DFT results

According to r²SCAN on HSE06 geometries, the H-vacancy pair (H_i–V_N) in AlN (charge -1, spin 1/2, about C1 symmetry, nucleus: Al with 4 N at 1.87 to 1.89 Å, 3.08 Å from the atom with the most spin) has a ²⁷Al C_Q of 0.90 MHz and a spin density integrated over the atom's Voronoi cell of 0.010 electrons.